DFT results

| crystal | space group | case | method | d_min(Li–Te), q = -2 [angstrom] | off-center displacement of Li (charge state -2) [angstrom] |
|---|---|---|---|---|---|
| BiSbTe3 | P2/m | Li on Bi's site, an ordered alloy | hybrid DFT (HSE06) | 2.90 | 0.04 |